DFT results

Crystal & Space group & Theory & Result \\
\hline
Ca₃LuB₃O₉ & No. 40 & G0W0 from r2SCAN, before the exciton & computed fundamental gap from G0W0 without electron–hole interaction 7.03 eV \\
Tc2BH & R-3m & r2SCAN & magnetic moment 0.00 μ_B/atom \\
calcium zirconium arsenide CaZr₃As₄ & No. 221 & r2SCAN & density 6.00 g/cm3; E_hull (compound itself excluded from the hull) 74 meV per atom; E_coh per atom 5.12 eV per atom; DOS(E_F) 0.38 per eV per atom \\
barium magnesium fluoride Ba₂MgF₆ & No. 139 & HSE06 & computed minimum direct band gap 9.03 eV \\
sodium strontium nickel nitride NaSrNi₂N₂ & No. 47 & r2SCAN+rVV10 & density 4.50 g/cm3; E_coh per atom 4.11 eV per atom; DOS(E_F) 0.344 per eV per atom \\
ZrNa₂TeO₆ & No. 148 & a symmetry test for piezoelectricity & abs(d_33) 0.0 pC/N; max. k_t² 0.0 %; maximum longitudinal piezoelectric strain coefficient 0.0 pC/N; highest longitudinal piezoelectric stress constant 0.00 C/m²; maximum effective transverse piezoelectric coefficient e31,f 0.00 C/m²; maximum longitudinal piezoelectric voltage coefficient 0 mV m/N \\
CrBi₂S₄Cl & No. 12 & r2SCAN+rVV10 & enthalpy of formation -0.78 eV per atom \\
rubidium silver selenide RbAgSe & No. 63 & r2SCAN & average volume per atom 32.5 Å3/atom \\